## ordered ZnSiP0.5SbAs0.5 (P1, triclinic), P1 chemical order, 50% hetero-pairs
rMS-RPBEl results
average electron effective mass: 0.15 m_e

## CsGeSb (P63mc, hexagonal)
DFT-PBEsol results
volume: 35.3 Å³ per atom

## HfAgZn6 (P4/mmm)
DFT-HSE06 results
calculated band-gap energy: 0.00 eV

## In5AgLa (P4/mmm, tetragonal)
DFT-HSE06 results
calculated band-gap energy: 0.00 eV

## ordered Hg0.5Zn0.5Te (P63mc, hexagonal)
PBE0 results
calculated band-gap energy: 1.50 eV

## Ga4TeSe3 (R3m)
GLLB-SC results
average electron effective mass: 0.16 m_e

## In6AsSb5 (Pmm2, orthorhombic)
DFT-HSE06 results
calculated direct gap E_g,dir: 0.169 eV

## RuTiSrBaO6 (F-43m, cubic), uniaxial [111] strain of +3%
PBEsol+DMFT results
largest lasting magnetic moment of any d shell in the paramagnetic regime: 1.569 μB
largest unscreened (instantaneous) d-shell local moment: 2.000 μB